At the r2SCAN meta-GGA level, NaSi (C2/c) shows a density of 1.79 g/cm³, an energy above competing phases of -62 meV/atom and a cohesive energy of 2.94 eV/atom.

At the r2SCAN meta-GGA level, Na$_4$VO$_4$ (P$\bar{1}$) shows a gain of a spin spiral over the lowest collinear order of 0.0 meV per magnetic atom, an angle from collinear of the spiral's nearest spins that turn of 0.00 ° and a twist of the spin spiral of 0 ° per nm.